Crystal	Symmetry	Case	Functional	Result
AlPO₄	P2₁	-3% equibiaxial strain in (010)	DFT (LDA)	E(ε) − E(0) 4.785 meV atom⁻¹; mean in-plane stress σ_∥ (positive = tensile) -1.950 GPa
B2 TiOs	-	-	PET-OMat-S (machine-learned potential)	Voigt–Reuss–Hill shear modulus 132.7 GPa; polycrystalline Young's modulus (Hill) 336.7 GPa; C11 441.6 GPa; C12 143.2 GPa; C44 122.7 GPa; ν_H 0.269